First-principles data

DFT-HSE06 gives Tl2Ge2O7 (Imma) an electron density-of-states effective mass (HSE06) of 0.18 m_e, an electron complexity factor (HSE06) of 1, a minimum eigenvalue of the electron effective mass tensor at the HSE06 level of 0.17 m_e, a m<sub>e</sub>* (HSE06, heaviest direction) of 0.19 m_e, a minimum same-k energy spacing from the lowest conduction band to the next near the conduction band minimum in HSE06 of 2.52 eV and an assured electron complexity factor (HSE06) of 1.